HSE06 predicts that oxygen vacancy near the interface of silicon (001) with HfSiO₄ (d = 1.2 Å into a-HfSiO₄ from the lower Si(001) interface (interface 2), site bonded to 1×Hf + 1×Si) (remark: one site in one model; one charge is only metastable; this method missed its lab check; includes rebonding) has an E − Ev of Si for the vertical +1 → 0 transition of 0.78 eV, a reorganisation energy released in charge state 0 after vertical charge transition from +1 of 1.10 eV and a ΔQ (+1/0) of 8.3 amu^½ Å.